| Formula | Space group | System | Functional | Result |
|---|---|---|---|---|
| orthorhombic YTiRuO6 | Pmn2_1, #31 | - | PBEsol+U, on the structure from r²SCAN | ion-clamped dielectric constant 9.25 |
| tetragonal NaGaTe2 | I4/mcm, #140 | temperature: 300 | Boltzmann equation in r²SCAN+rVV10 | direction-averaged lattice thermal conductivity κL at 300 K from dispersion-corrected r2SCAN 1.07 W m⁻¹ K⁻¹; lattice thermal conductivity along the least conductive direction at 300 K (BTE, r2SCAN) 0.57 W m⁻¹ K⁻¹; κph anisotropy ratio (max/min, 300 K, r2SCAN-BTE) 3.68; average relative linewidth ⟨Γ/ω⟩ at 300 K from the r2SCAN phonon Boltzmann equation 5.56 %; r2SCAN BTE coherent share of κ_lat at 300 K 10.34 % |